formula  symmetry  case  method  remark  defect formation enthalpy ΔH_f [eV]
trigonal TiTa3Nb2C3  P3m1  neutral Nb_Ta defect (site 3 of 3), 36-atom supercell, referenced to the pure elements  HSE06  doubtful: it includes the strain energy of another functional's geometry  0.13
trigonal Co2In3  P-3m1  neutral In_i defect, in the indium-rich limit, using a cell of 30 atoms  HSE06  doubtful: it includes the strain energy of another functional's geometry  0.38
trigonal TaMoCN  P-3m1  neutral O_i defect, 32-atom supercell, referenced to the pure elements  PBEsol  -  1.18
monoclinic Cu2SnS2Se  Cm  neutral Sn_Se defect, 36-atom supercell, referenced to the pure elements  SOGGA  -  0.81